Q: What does r2SCAN give for GaRhLa$_4$ (C2/c)?
A: The nearest-neighbour La–Rh distance is 2.79 Å and the nearest-neighbour La–Ga distance is 3.19 Å.

Task: estimate the HSE06 result for K$_4$VC$_6$N$_6$ (P2$_1$/c).
Answer: calculated direct band gap 2.96 eV

Q: What does r2SCAN give for SrMg3Cu2 (P6/mmm)?
A: The Cu 3d orbital occupancy per atom is 9.9 and the band center ε_3d − E$_F$ of occupied Cu states is -2.96 eV.

Q: What does r2SCAN give for V$_2$Ti$_3$B$_6$ (Cmmm)?
A: The Bader volume averaged over Ti sites is 8.6 Å^3, the Bader volume averaged over V sites is 10.0 Å^3 and the Bader volume averaged over B sites is 9.6 Å^3.

Task: estimate the r2SCAN result for ZnIrLa$_2$ (Amm2).
Answer: real part ε$_1$ of the complex permittivity for 633 nm light 1.4 and imaginary part of the dielectric constant at a wavelength of 633 nm 17

Task: estimate the r2SCAN+U result for Cr$_2$NiCsO$_8$ (P$\bar{1}$).
Answer: effective electron mass at 6° to the a direction 4.1 m_e and effective electron mass at 6° to the b* axis 18 m_e

Task: estimate the r2SCAN result for ordered Zr$_{0.5}$Ti$_{0.5}$Au$_3$ (C2/m).
Answer: V/N 17.7 Å^3/atom

Q: What does r2SCAN give for Au$_2$RhLa$_3$ (C2/m)?
A: The L* (CIELAB colour) is 81, the colour parameter a* is 12, the b* is 19 and the CIELAB chroma is 23.

Task: estimate the r2SCAN result for ZnIrNi$_3$ (P2$_1$/c).
Answer: density of electronic states at ε$_F$ 0.77 per eV per atom

Q: What does r2SCAN give for KFrN$_4$ (I4$_1$/amd)?
A: The volume magnetization μ$_{0M}$ is 0.13 T and the P(E$_F$) is 67 %.

Q: What does r2SCAN give for RhMg$_2$ (I4/mmm)?
A: The imaginary part of the interband dielectric function at 3 eV is 7.7 and the imaginary part of the interband dielectric function at 5 eV is 4.6.

Task: estimate the r2SCAN result for HfScC (Pmmn).
Answer: 450 nm reflectance 32 %, 550 nm reflectance 43 %, 633 nm reflectance 44 % and 650 nm reflectance 45 %

Task: estimate the r2SCAN result for GaAu$_2$MgSr (I$\bar{4}$m2).
Answer: N(E$_F$) including spin-orbit coupling 0.49 per eV per atom

Q: What does r2SCAN give for YbCaH$_2$Cl$_2$ (P4mm)?
A: The Cl 3p orbital occupancy per atom is 5.5 and the mean energy of the filled chlorine 3p states measured from the valence band edge is -6.43 eV.

Q: What does r2SCAN give for Y3Ni2Ga9 (Immm)?
A: The interband ε$_2$ averaged over 800–2500 nm is 34.

Q: What does HSE06 give for ZrCuCsSeS$_2$ (Cmcm)?
A: The calculated VBM–CBM gap is 1.20 eV.